Computed values

bare Cu(110) slab, reaction MoCl5 → MoCl4* + Cl* at a full inhibitor layer of aniline (bound by aniline → C6H6N* + ½ H2; 3.7 per nm²), less one molecule per cell,, 1.08 nm² cell by optB88-vdW//r2SCAN+rVV10 (remark: not checked against measurements; other bonds change too; the inhibitors move aside, over an unknown barrier) → transition-state energy (relative to the separated reactants) -2.99 eV, activation barrier (from the adsorbed state) 0.30 eV, shift of the transition-state energy by the inhibitor (inhibited less uninhibited surface, each at its best site) 0.64 eV, reaction energy (from the separated reactants to the adsorbed products) -3.13 eV
a-MoO3 with 4.1 OH/nm² (Mo native oxide model), reaction Ru(tmm)(CO)3 → Ru(tmm)(CO)2* + CO (Ru(tmm)(CO)3 = tricarbonyl(trimethylenemethane)ruthenium) at a full inhibitor layer of aniline (bound by aniline + OH* → C6H6N* + H2O; 2.7 per nm²), less one molecule per cell,, 1.46 nm² cell by optB88-vdW//r2SCAN+rVV10 (remark: not checked against measurements; from a constrained structure, not a true saddle; one patch of a glass that a learned potential made) → transition-state energy (relative to the separated reactants) 0.78 eV, activation barrier (from the adsorbed state) 2.00 eV, shift of the transition-state energy by the inhibitor (inhibited less uninhibited surface, each at its best site) 0.30 eV
hydroxylated h-La2O3(0001) with 10.0 OH nm⁻², reaction MoCl5 → MoCl4* + Cl* at a full inhibitor layer of butanethiol (bound by BuSH + OH* → C4H9S* + H2O; 5.8 per nm²), 1.20 nm² cell by r2SCAN+rVV10 (remark: not checked against measurements; a structure isn't fully relaxed; a surface atom is drawn up, over an unknown barrier; from a constrained structure, not a true saddle; the slab has a lower form; the surface has many forms, and lower ones may exist) → transition-state energy (relative to the separated reactants) 3.12 eV, activation barrier (from the adsorbed state) 3.66 eV, shift of the transition-state energy by the inhibitor (inhibited less uninhibited surface, each at its best site) 7.32 eV
bare TiN(100), reaction [C6H6N]* + Ru(EtCp)(NC4H4) → EtCp* + [C6H6N]Ru(NC4H4) (Ru(EtCp)(NC4H4) = (ethylcyclopentadienyl)(pyrrolyl)ruthenium) at a full inhibitor layer of aniline (bound by aniline → C6H6N* + ½ H2; 4.5 per nm²), 1.78 nm² cell by rev-vdW-DF2//r2SCAN+rVV10 (remark: not checked against measurements; from a constrained structure, not a true saddle) → transition-state energy (relative to the separated reactants) 6.28 eV
OH-terminated wurtzite ZnO(0001) with a bridging hydroxyl density of 5.6 nm⁻², reaction O-H* + HfCl4 → O-HfCl3* + HCl at a full inhibitor layer of butanethiol (bound by BuSH + OH* → C4H9S* + H2O; 5.5 per nm²), less one molecule per cell,, 1.44 nm² cell by HSE06-D3(BJ)//r2SCAN+rVV10 (remark: not checked against measurements; from a constrained structure, not a true saddle; the polar slab has an unscreened field; the top may be a constrained point on the way into the layer) → transition-state energy (relative to the separated reactants) -0.32 eV, shift of the transition-state energy by the inhibitor (inhibited less uninhibited surface, each at its best site) 2.81 eV
bare Ru(0001) slab, reaction Cu(hfac)2 → Cu(hfac)* + hfac* (Cu(hfac)2 = bis(hexafluoroacetylacetonato)copper) at a full inhibitor layer of (dimethylamino)trimethylsilane (bound by SiMe3(NMe2) → SiC5H14N* + ½ H2; 1.9 per nm²), less one molecule per cell,, 1.57 nm² cell by r2SCAN+rVV10 (remark: not checked against measurements; from a constrained structure, not a true saddle) → transition-state energy (relative to the separated reactants) -4.33 eV, shift of the transition-state energy by the inhibitor (inhibited less uninhibited surface, each at its best site) 0.19 eV
amorphous SiO2 with 4.1 OH/nm², reaction O-[C3H9Si]* + GaCl3 → O-GaCl2* + [C3H9Si]Cl at a full inhibitor layer of (dimethylamino)trimethylsilane (bound by SiMe3(NMe2) + H* → SiC3H9* + C2H7N; 2.8 per nm²), less one molecule per cell,, 1.45 nm² cell by HSE06-D3(BJ)//r2SCAN+rVV10 (remark: not checked against measurements; one patch of a glass that a learned potential made; the slab has a lower form) → transition-state energy (relative to the separated reactants) 0.56 eV, activation barrier (from the adsorbed state) 1.66 eV, reaction energy (from the separated reactants to the adsorbed products) -0.35 eV, reaction energy (from the separated reactants to the separated products) -0.02 eV
bare NiSi(010) slab cut from the Pnma cell with b as its shortest edge, reaction [C4H9S]* + Hf(NMe2)4 → NMe2* + [C4H9S]Hf(NMe2)3 (Hf(NMe2)4 = tetrakis(dimethylamido)hafnium) at a full inhibitor layer of butanethiol (bound by BuSH → C4H9S* + H*; 4.4 per nm²), 1.13 nm² cell by optB88-vdW//r2SCAN+rVV10 (remark: not checked against measurements; from a constrained structure, not a true saddle; the slab has a lower form) → transition-state energy (relative to the separated reactants) 3.31 eV